First-principles data

| Formula | System | Theory | Remark | Stable charge state across the a-InGaZnO4 band gap [e] |
|---|---|---|---|---|
| regular Si atom (as a self-trapping site) near the interface of amorphous SiO2 on amorphous InGaZnO4 (model 2) | 6.1 Å from interface 2 in a-SiO2, coordinated by 4 O | HSE06 | one site in one model; shallow levels aren't counted | 0.00 |
| C_i point defect near the interface of a-Al2O3 on a-InGaZnO4 | 0.8 Å into the amorphous InGaZnO4 from interface 1, bonded to 1 Ga + 1 O at charge +2 | TASK | one site in one model; shallow levels aren't counted | 2 |